| Compound | Space group | measured | Functional | Remark | Transverse optical phonon frequency at the Γ point [cm^-1] |
|---|---|---|---|---|---|
| geikielite (magnesium titanate) | R-3 | - | PBE+D3 | the highest polar mode's | 699 |
| cubic copper nitride | - | - | MS2 | the highest polar mode's | 678 |
| titanium nitride | - | - | rev-vdW-DF2 | - | 526 |
| rock-salt NaF | Fm-3m | zone-centre TO phonon = 239 cm⁻¹ (table mostly at 300 K) | SCAN | - | 276 |